1. RbLi2As [R-3m]: MACE-MPA-0 (machine-learned potential) average volume per atom 26.7 Å^3/atom
2. tetragonal CuTiGe [I4/mmm, No. 139]: PET-OMat-S (machine-learned potential) frequency of the lowest Γ-point optical mode (negative values denote imaginary frequencies) 115.4 1/cm
3. Sc3VN4 [Cmmm]: GGA-PBEsol average volume per atom 10.3 Å^3/atom
4. SrZnSb [C2/m]: GGA-PBEsol (remark: doubtful) static ε<sub>r</sub> 22.7